r²SCAN run on KSc4O6 in P21/m, no. 11 finished: net spin moment = 0.00 μ_B/atom
HSE run on Mg4(CN2)N2 in Pnma, no. 62 finished: net spin moment = 0.00 μ_B/atom